We ran r²SCAN on tetragonal LaNb$_2$Ga$_4$ (space group I4/mmm, no. 139) and found that its g(E$_F$) is 0.58 per eV per atom. When Sr2CaRh2 (space group Immm) is calculated with r²SCAN, the resistivity × MFP, worst axis is 30.4 ×10⁻¹⁶ Ω m².